Computed values

compound, symmetry, method, "least vertical distance from the electrons' band to the next, near its edge, in HSE06, up to 5 eV [eV]"
Pb2O3, P21/c, HSE, 0.87
BaSnS3, P21/c, HSE, 0.00
ZnGaPS, R3m, HSE, 0.21
Ga2GeO5, Pnnm, HSE, 2.75
In5P3S3, Pmm2, HSE, 1.10
MgZnSe2, I-42d, HSE, 0.93
Ge8Te7Se, R3m, HSE, 0.12
Cd2TeSe, P-4m2, HSE, 2.20
MgB2O4, Pbcn, HSE, 0.89
In2AlP3, Imm2, HSE, 0.51
Ca6Sn2O, Fm-3m, HSE, 0.00
Zn2PN3, Cmc21, HSE, 1.89